Computed values

An atomically thin sheet of CdGeSe2 (space group R3m) (1-layer-thick film) was studied in rev-vdW-DF2, where its avg. NN distance rNN equals 2.606 Å, its height difference Δz between the highest and lowest atoms equals 4.855 Å and its a-axis length equals 4.134 Å.